Computed values

Within r²SCAN+rVV10, K$_{4}$HgAs$_{2}$ (space group R$\bar{3}$m) is found to have a mass per unit volume of 3.23 g/cc, an energy relative to competing phases of -67 meV per atom and an E$_{coh}$ per atom of 2.06 eV atom⁻¹. Within DFT-r2SCAN, Sn3Sb2Te3 (space group Pm-3m) is found to have a mass per unit volume of 6.57 g/cc, an energy relative to competing phases of 98 meV per atom, an E$_{coh}$ per atom of 2.81 eV atom⁻¹ and a density of states at the Fermi level of 0.27 per eV per atom. Within DFT-r2SCAN, CaCu$_{2}$Si (space group P6$_{3}$/mmc) is found to have a volume per atom of 17.7 Å3/atom. Within Boltzmann equation in PET-MAD, on a structure that the potential relaxed and DFT didn't, Na$_{2}$BaSnS$_{4}$ (space group I$\bar{4}$2d) (temperature: 300) is found to have a κ$_{C}$/(κ$_{P}$ + κ$_{C}$) at 300 K (phonon BTE, ML potential) of 25 %, a relative contribution of four-phonon processes to the scattering of heat-carrying modes at 300 K, from the Boltzmann transport equation with a machine-learned potential of 11 % and a phonon mean-free-path at a normalised accumulated thermal conductivity of 0.5 at 300 K (Peierls–Boltzmann equation, ML interatomic potential) of 10.3 nm.